According to r2SCAN+rVV10, a surface Al atom (bonded to 3 O, and to Si of the adsorbate; 0.5 Å above the adsorbate-free surface's top heavy atom) beside intact adsorbed SiH2 on bare α-Al2O3(0001) (coverage 0.73 per nm²) (remark: at best metastable, as a reacted form is lower) has a shortest bond length Al-O of 1.71 Å, a longest bond length Al-O of 1.90 Å and a bond length Al-Si (to the adsorbate) of 2.32 Å.